BEEF-vdW + harmonic transition-state theory on rescaled rev-vdW-DF2 geometries and vibrations gives F out-diffusion at the Si-terminated tetragonal MoSi$_{2}$(112) surface (the most weakly bound atom of an adsorbed layer of 9.7 F atoms/nm² (8 per cell), with the others left on the surface, from its most stable site 2.15 to 4.3 Å deep to that up to 2.15 Å deep) (remark: not checked against measurements; a whole plane shifted sideways, so it may depend on the slab's size; a lower route may have been missed) a log10 of the rate constant in s⁻¹ (200 °C) of 7.2, a log10 of the rate constant in s⁻¹ (300 °C) of 8.2 and a log10 of the rate constant in s⁻¹ (400 °C) of 8.9.